{"compound": "Mo (110), bare", "system": "inhibitor layer of 3-hexyne (bound by hexyne → C6H9* + ½ H2), 1.54 nm² cell, 0.7 molecules per nm²", "method": "r²SCAN+rVV10", "mean d_C-Mo at the adsorbate-surface interface [Å]": 2.25, "average total Bader charge of the largest chemisorbed fragment of a molecule [e]": -1.27, "μ_cell(inhibited) − μ_cell(uninhibited), positive for the positive end outward [e Å]": 0.38}